Simulation summary

r2SCAN + Kubo-Greenwood on PBEsol geometries run on titanium disilicide (Fddd), In randomly substituted for Si, 2.9 per 100 lattice sites, or 4% of the Si sites, atoms at rest, averaged over directions finished: residual electrical resistivity = 18.3 μΩ·cm, ρ_res/c (c = defect concentration) = 6.4 μΩ cm per % of sites